DFT-PBEsol run on InCu7O4 (P2/m, monoclinic) finished: lattice constant a = 4.292 angstrom, b-axis length = 5.762 angstrom, cell length c = 6.830 angstrom
DFT-PBE run on Au (Fm-3m, cubic) finished: density of states within about 0.4 eV of the Fermi energy = 0.292 states/eV per atom
PET-OMat-S (machine-learned potential) run on α-Pt2Si, neutral Pt antisite on the Si site, 24-atom supercell, Si-rich conditions finished: ΔE_f = 4.18 eV
optB88-vdW run on PbGe (P3m1, trigonal), Bi on the Pb site (site 1 of 3), sublattice concentration 1/12 (remark: doubtful: it includes the strain energy of another functional's geometry) finished: substitution energy = 0.36 eV
DFT (LDA) run on YSc (P-6m2), (11-20) surface, 6.9 Å film finished: density of states within about 0.2 eV of the Fermi energy = 1.825 states/eV per atom
DFT-PBE run on WMoN2 (Pmc21), Ta substituting for W, 25% Ta finished: density of states within about 0.4 eV of the Fermi energy = 0.413 states/eV per atom
DFT (LDA) run on CaAg (Cmcm), (010) surface, 11.4 Å film finished: work function Φ = 1.88 eV
DFT-PBE run on ordered Ge0.75Si0.25(10-10) slab (P63mc, hexagonal), H-passivated thin film, t = 6.9 Å finished: EA = 3.50 eV